{"formula": "O-containing As vacancy near the interface of Al2O3 on an As-terminated In0.5Ga0.5As(001) surface", "case": "1.1 Å into the In0.5Ga0.5As from interface 1, the upper As-terminated (001) face of In0.5Ga0.5As against Al2O3", "xc": "HSE06", "remark": "one site in one model", "net spin moment (charge state -1) [μB]": 0.00, "length of the O atom's shortest bond, to Al (charge state -1) [Å]": 1.714, "intrinsic atomic orbital (IAO) charge of the O atom (charge state -1) [e]": -0.86}
{"formula": "an N dangling bond (backed by two Si) near the interface of Si3N4 on the polar faces of Al0.25Ga0.75N", "case": "4.8 Å into the amorphous Si3N4 from interface 2, the N face, (000-1), of Al0.25Ga0.75N against Si3N4, total charge 0, reaction: N-H → bare N + H on a nearby anion", "xc": "HSE06", "remark": "one path at one site in one model; not checked against measurements", "forward barrier [eV]": 0.19, "reverse barrier [eV]": 0.38, "reaction energy (final less initial state) [eV]": -0.20}
{"formula": "reduced-density amorphous InGaZnO4 (ρ = 5.24 g cm⁻³)", "case": "O atom (neighbours Ga at 1.82 Å (which has 4 O), Ga at 1.91 Å (4 O), Ga at 1.92 Å (4 O); 1.84 Å from the defect) at an O vacancy (charge +2; the missing O was bonded to 1 In and 2 Ga; nearest metals Ga at 1.9 Å, Ga at 2.2 Å, In at 2.7 Å, Ga at 3.2 Å and Zn at 3.5 Å), 1 eV broadening, energy scale calibrated to ZnO's measured peak", "xc": "r²SCAN with half a core hole", "remark": "not checked against measurements; a learned potential made the glass", "peak cross-section of the O K-edge absorption (1st of 3 peaks) [Mb]": 0.85, "peak cross-section of the O K-edge absorption (2nd of 3 peaks) [Mb]": 1.14, "peak cross-section of the O K-edge absorption (3rd of 3 peaks) [Mb]": 0.78}
{"formula": "Si", "sg": "Fd-3m, No. 227", "case": "sodium interstitial at the 30° Shockley partial, Burgers vector 1/6⟨112⟩, line along ⟨110⟩, glide plane (111), core structure: glide set, with its core atoms paired along the line, one defect per 15.4 Å of line", "xc": "r²SCAN", "remark": "this method missed its lab check", "binding energy to the dislocation (positive if they attract, charge +1) [eV]": 1.76}
{"formula": "Ta", "sg": "Im-3m, No. 229", "case": "Br bound to a monovacancy", "xc": "r²SCAN+rVV10 on rescaled r²SCAN geometries", "remark": "not checked against measurements", "log10 of the vacancies per host atom needed to trap half of the Br (100 °C)": -68.5, "log10 of the vacancies per host atom needed to trap half of the Br (400 °C)": -38.8, "log10 of the vacancies per host atom needed to trap half of the Br (800 °C)": -25.0}
{"formula": "Ni substituting for Al at the coincidence interface of RuAl(110) with Ti-terminated TiN(111)", "case": "substituting on the most open Al site, one solute atom per 1.64 nm², matched at 13:21 surface cells, rotated by 11.3°, TiN strained by 1.7% and -1.2%", "xc": "r²SCAN", "remark": "not checked against measurements; an idealized interface, with no sites tried inside the TiN", "segregation energy from a substitutional site in bulk RuAl (negative if bound) [eV]": -0.31}
{"formula": "tetragonal (P4mm) KNbO3(001) sandwiched between short-circuited Rh(001) electrodes", "case": "16 cation planes thick, ending in NbO2 below and KO above, fcc Rh strained to fit the film, abrupt single-domain model, polarized toward the top interface, reached by spontaneous reversal from the opposite polarity, planes counted from the interface that the polarization points away from", "xc": "r²SCAN+rVV10", "remark": "not checked against measurements", "out-of-plane polar cation-anion offset in cation plane 13 [Å]": 0.15, "out-of-plane polar cation-anion offset in cation plane 14 [Å]": 0.08, "out-of-plane polar cation-anion offset in cation plane 15 [Å]": 0.17, "out-of-plane polar cation-anion offset in cation plane 16 [Å]": -0.19}
{"formula": "clean Ni(111)", "case": "ordered monolayer of the thiol C12H26S (R-SH → RS* + ½ H2, R = dodecyl), 5.5 molecules per nm², 2 per cell", "xc": "rev-vdW-DF2", "remark": "not checked against measurements; uncertain by about 0.2 μB; not fully relaxed", "change in the ferromagnetic slab's spin moment on coating [μB per molecule]": -0.3}
{"formula": "SiH3 adsorbate on the CoSi(100) slab with mixed Co–Si termination and a pre-existing adlayer of 3.4 CH2CHCH2 units per nm²", "case": "1.17 nm² cell", "xc": "RPBE//rev-vdW-DF2", "remark": "the same calculation in rev-vdW-DF2 missed its lab check on clean surfaces; the layer rearranges into a higher form than its reference, and a lower one may exist", "formation energy (against SiH4(g) and H2(g)) [eV]": 0.15, "change in adsorption energy from the clean surface (positive if weaker) [eV]": 0.80}
{"formula": "the transition state of the gas-phase oxidative addition Rh(EtCp) + PH3 → RhH(EtCp)(PH2)", "case": "triplet path, step 2 of 2", "xc": "ωB97X-D3(BJ)", "P-H distance (bond that the reaction breaks) [Å]": 1.97, "P-H Mayer bond order (bond that the reaction breaks)": 0.32, "Rh-P distance (bond that the reaction forms) [Å]": 2.22, "Rh-P Mayer bond order (bond that the reaction forms)": 0.97, "Rh-H distance (bond that the reaction forms) [Å]": 1.60, "Rh-H Mayer bond order (bond that the reaction forms)": 0.64}
{"formula": "Ag(111) + 10.4 O/nm² (adsorbed on the bare surface)", "case": "reaction H2O(g) → O(surface) + H2(g), 0.86 nm² cell", "xc": "rev-vdW-DF2//r²SCAN+rVV10", "remark": "r2SCAN+rVV10 missed its lab check; a rebuilt layer, which a real surface needn't reach", "mean reaction energy (from zero up to this coverage) [eV]": 1.98}
{"formula": "HBr-adsorbed GaN(10-10) (surface density 3.0 HBr nm⁻², no preadsorbed species)", "case": "0.99 nm² cell", "xc": "r²SCAN+rVV10", "remark": "from a provisional projection", "mean Br-Ga ICOHP (added Br bonded to 1 Ga) [eV]": -6.40, "mean Br-Ga bond order ICOBI (added Br bonded to 1 Ga)": 0.89}
{"formula": "Ru(10-10) with subsurface interstitial O", "case": "the most weakly bound atom of an adsorbed layer of 4.3 O atoms/nm² (3 per cell), with the others left on the surface, most stable site up to 2.15 Å deep", "xc": "rev-vdW-DF2", "largest displacement of a host atom (in the cell, from all its O atoms together) [Å]": 1.09, "strain energy of the host lattice (in the cell, from all its O atoms together) [eV]": 2.35}
{"formula": "monolayer In2S2Se in the α-In2Se3 structure with atomic sequence S–In–Se–In–S from bottom to top", "case": "relaxed from a polar start, fourfold metal below and sixfold above", "xc": "r²SCAN+rVV10", "remark": "another form is lower than the polar one", "lattice constant [Å]": 3.912}
{"formula": "gallium zinc oxide (amorphous, 1 Ga per 1 Zn)", "case": "O atom (neighbours Zn at 1.98 Å (which has 4 O), Zn at 1.98 Å (4 O), Zn at 2.01 Å (4 O), Zn at 2.03 Å (4 O); 2.69 Å from the defect) at an O vacancy (charge +2; the missing O was bonded to 1 Ga and 2 Zn; nearest metals Zn at 1.9 Å, Ga at 2.4 Å, Zn at 2.4 Å, Ga at 2.7 Å and Zn at 2.8 Å), 1 eV broadening, energy scale calibrated to ZnO's measured peak", "xc": "LAK with a full core hole on r²SCAN geometries", "remark": "such values missed their lab check; a learned potential made the glass", "onset of the O K-edge absorption (where the cross-section reaches 0.25 Mb) [eV]": 531.99, "centroid of the O K-edge absorption (over 528 to 548 eV) [eV]": 538.44, "peak energy of the O K-edge absorption (1st of 3 peaks) [eV]": 533.7, "peak energy of the O K-edge absorption (2nd of 3 peaks) [eV]": 538.7, "peak energy of the O K-edge absorption (3rd of 3 peaks) [eV]": 543.7}
{"formula": "short-circuited Mo(110)/Hf0.5Zr0.5O2(001)/Mo(110) capacitor with a polar Pca2_1 film", "case": "8 cation planes thick, ordered alloy, bcc Mo strained to fit the film, abrupt single-domain model, polarization counted from cubic fluorite, with Pt in place of the metal of the electrode's first plane at its top interface", "xc": "RPBE on r²SCAN+rVV10 geometries", "remark": "not checked against measurements; an electrode reconstructed", "difference between the polarities in the two interfaces' mean electron barrier (polarized up minus down) [eV]": 0.64, "energy difference between the polarities (polarized up minus down) [J/m²]": -0.86}
{"formula": "gaseous Mo(CO)(N2)", "case": "name: carbonyl(dinitrogen)molybdenum", "xc": "binary-encounter-Bethe (BEB) theory on G0W0 levels//ωB97X-D3(BJ)", "remark": "not checked against measurements; a ground state's spin is unsure", "electron-impact ionization rate coefficient (Maxwellian electrons, kT = 2 eV) [m³/s]": 1.9e-15, "electron-impact ionization rate coefficient (Maxwellian electrons, kT = 3 eV) [m³/s]": 8.5e-15, "electron-impact ionization rate coefficient (Maxwellian electrons, kT = 5 eV) [m³/s]": 3.4e-14, "electron-impact ionization rate coefficient (Maxwellian electrons, kT = 10 eV) [m³/s]": 1.2e-13}
{"formula": "NbSi2", "sg": "P6222", "case": "Sb migration by the interstitial mechanism", "xc": "r²SCAN", "magnetic moment of Sb (in the lowest state) [μB]": 0, "relaxation volume (in the lowest state) [Å³]": 26.3, "shortest Sb-Nb distance (in the lowest state) [Å]": 2.70, "shortest Sb-Si distance (in the lowest state) [Å]": 2.71}
{"formula": "amorphous In-Ga-Zn-O (In:Ga:Zn = 3:1:1)", "case": "Zn atom (bonded to 5 O; 3.82 Å from the defect) at an O vacancy (charge +2; the missing O was bonded to 2 In and 2 Zn; nearest metals In at 2.0 Å, In at 2.2 Å, Zn at 2.6 Å, Zn at 2.9 Å and Zn at 3.1 Å)", "xc": "HSE06 on r²SCAN geometries", "remark": "such values missed their lab check; a learned potential made the glass; includes a lasting rearrangement of the glass; the sign means little, as η is near 1", "quadrupole coupling C_Q of ⁶⁷Zn [MHz]": 13.8}
{"formula": "gas-phase dissociative ionization of W(CO)5(thf) forming the W(CO)5⁺ ion and neutral tetrahydrofuran plus 2 e⁻", "case": "thf: tetrahydrofuran", "xc": "PBE0-D3(BJ)//ωB97X-D3(BJ)", "remark": "not checked against measurements", "thermochemical threshold energy at 0 K [eV]": 9.61}
{"formula": "clean RuAl(110)", "case": "ordered monolayer of the phosphonic acid C11H25O4P (R-PO(OH)2 → RPO3H* + ½ H2, R = 11-hydroxyundecyl), 3.99 molecules per nm², 1 per cell", "xc": "rev-vdW-DF2", "remark": "this kind of calculation missed its lab check; r2SCAN+rVV10's magnetism here may be an artefact; such changes were mostly too negative", "change in work function on coating [eV]": -0.83}
{"formula": "Co", "sg": "Fm-3m, No. 225", "case": "N_i-O_i defect pair, 108-site supercell, 4.30 Å apart, sharing no host neighbours, N beside 6 Co, O beside 6 Co", "xc": "RPBE on rescaled r²SCAN geometries", "remark": "not checked against measurements", "binding energy (positive if they attract) [eV]": -0.020}
{"formula": "fluorinated wurtzite ZnO(10-10) slab, 11.9 F per nm²", "case": "Cl atom (bonded to Hf; Cl-Hf 2.33 Å) of intact adsorbed HfCl4, coverage 0.75 per nm²", "xc": "HSE06 ΔSCF on r²SCAN+rVV10 geometries", "remark": "its lab check passed, but had no case like this; the surface is metastable, as it has a lower form; at best metastable, as a reacted form is lower; a bond of the surface opens", "core-level Cl 2p3/2 binding energy (from the vacuum level of the adsorbate-free surface, calibrated to one measured line) [eV]": 205.10}
{"formula": "Ca at the coincidence interface of Cu(111) with N-terminated TiN(111)", "case": "most stable site, one solute atom per 0.66 nm², matched at 4:3 surface cells, rotated by 30°, TiN strained by -2.4% and -2.4%", "xc": "r²SCAN", "remark": "an idealized interface, with no sites tried inside the TiN; the two sides sheared, so it depends on the coverage", "shortest Ca-N distance from the solute [Å]": 2.24, "shortest Ca-Cu distance from the solute [Å]": 2.57, "shortest Ca-Ti distance from the solute [Å]": 3.03, "Bader charge of the Ca solute [e]": 1.27, "Voronoi volume of the Ca solute [Å³]": 12.2}